r2SCAN on HSE06 geometries run on monoclinic HfO2 (P21/c), Mg on Hf's site, charge -1, spin 1/2, about C1 symmetry (remark: this charge is never the stable one) finished: net spin on all the Hf atoms = -0.03 electrons, net spin on all the Mg atoms = 0.00 electrons, net spin on all the O atoms = 1.04 electrons